| Compound | System | Theory | Mean qB(Gd) [e] | Mean qB(Zr) [e] | Mean qB(O) [e] | Mean qB(F) [e] |
|---|---|---|---|---|---|---|
| antipolar Pbca ZrO2 co-doped with 12.5% Gd on the cation sublattice and 6.25% F on the anion sublattice | stress-free, one quasi-random Zr28Gd4O60F4 cell | r2SCAN+rVV10 | 2.22 | 2.69 | -1.35 | -0.82 |